DFT results

crystal; space group; system; functional; result
MgPbSn2Se4; P2/m; +5.4% shear strain between [100] and [010]; LDA; "energy difference ΔE with respect to the unstrained lattice 7.130 meV/atom; tangential stress 1.675 GPa"
orthorhombic CuAlSSe; I2₁2₁2₁; +1% (010) biaxial strain; PBEsol; "energy difference ΔE with respect to the unstrained lattice 1.064 meV/atom; mean in-plane normal stress in the tension-positive convention 0.897 GPa"
In3GaBSb5; R3m; -3% uniaxial strain along [0001], other dimensions held; PET-MAD-S 1.6 (machine-learned potential); "energy difference ΔE with respect to the unstrained lattice 8.965 meV/atom; uniaxial stress σ (positive in tension) -3.233 GPa"
monoclinic Ga₂STe₂; C2/m; +2.4% [001]/[010] shear strain; MACE-MPA-0+D3(BJ) (machine-learned potential); "energy difference ΔE with respect to the unstrained lattice 0.474 meV/atom; tangential stress 0.210 GPa"